Simulation summary

1. Ag2GeTe3 (space group No. 44): r²SCAN+rVV10 frequency of the softest of the zone-centre optic and cell-doubling modes from r2SCAN with van der Waals interactions 16 1/cm